formula  space group  theory  remark  relative energy (rocksalt phase = 0) [meV atom⁻¹]
zinc-blende MgSe  F-43m  GGA-PBEsol  -  49.86
wurtzite MgO  P63mc  SevenNet-l3i5 (machine-learned potential)  -  76.28
GeSe  P63/mmc  r²SCAN  doubtful: it includes the strain energy of another functional's geometry  82.96
NiAs-type magnesium monosulfide  P63/mmc  AM05  -  26.51
GeTe  F-43m  rev-vdW-DF2  -  310.2
BaS  F-43m  LDA  -  319.6
ScN  P63/mmc  LDA  doubtful: it includes the strain energy of another functional's geometry  359.4
rubidium bromide (RbBr)  P63/mmc  revPBE+D3(BJ)  -  93.28